We ran ωB97M-V//r2SCAN+rVV10 on SiCl4 adsorbed on amorphous HfO2 with 6.7 OH per nm² (1.19 nm² cell) (remark: not checked against measurements; one patch of a glass that a learned potential made) and found that its energy of molecular adsorption, with negative values meaning bound is -1.53 eV. When MoO2Cl2 adsorbed on a full inhibitor layer of octylphosphonic acid (bound by OctPO3H2 + OH* → PC8H18O3* + H2O; 4.1 per nm²) on amorphous SiO2 with 4.1 OH per nm² (1.45 nm² cell) is calculated with optB88-vdW//r2SCAN+rVV10 (remark: not checked against measurements; one patch of a glass that a learned potential made; the slab has a lower form), the energy of molecular adsorption, with negative values meaning bound is -0.63 eV. We ran optB88-vdW//r2SCAN+rVV10 on MoCl5 adsorbed on a full inhibitor layer of iodoethane (bound by EtI → C2H5* + I*; 1.7 per nm²), less one molecule per cell, on bare TiN(100) surface (surface cell area 1.78 nm²) (remark: not checked against measurements; its electronic state is in doubt; the inhibitors move aside, over an unknown barrier) and found that its energy of molecular adsorption, with negative values meaning bound is -5.67 eV. We ran rev-vdW-DF2//r2SCAN+rVV10 on triethylaluminium adsorbed on a full inhibitor layer of aniline (bound by aniline → C6H6N* + ½ H2; 5.4 per nm²), less one molecule per cell, on bare copper(111) (surface cell area 1.48 nm²) (remark: not checked against measurements) and found that its energy of molecular adsorption, with negative values meaning bound is -0.63 eV. We ran rev-vdW-DF2//r2SCAN+rVV10 on SiH2I2 adsorbed on a full inhibitor layer of butanethiol (bound by BuSH → C4H9S* + ½ H2; 6.1 per nm²) on bare W(110) (1.48 nm² cell) (remark: not checked against measurements) and found that its energy of molecular adsorption, with negative values meaning bound is -0.27 eV. When bis(ethylcyclopentadienyl)ruthenium adsorbed on a full inhibitor layer of (dimethylamino)dimethyl(octyl)silane (bound by SiMe2(nOct)(NMe2) → SiC12H28N* + ½ H2; 1.9 per nm²), less one molecule per cell, on bare ruthenium(0001) (surface cell area 1.57 nm²) is calculated with rev-vdW-DF2//r2SCAN+rVV10 (remark: not checked against measurements; the reference layer relaxed to a lower form), the energy of molecular adsorption, with negative values meaning bound is -1.05 eV.